Simulation summary

According to r²SCAN+rVV10, anatase TiO2 with 1 Ga for Ti and 1 Sb for Ti in 16 formula units (lowest arrangement found, stress-free, space group Pm) (remark: not checked against measurements) has an effective coordination number (ECoN) of Sb of 6, a max. Sb displacement from ideal site of 0.03 Å, a mean gallium–ligand distance of 1.974 Å, a shortest Ga–X bond (X = any bonded atom) of 1.947 Å, an effective coordination number (ECoN) of Ga of 6 and a max. Ga displacement from ideal site of 0.03 Å.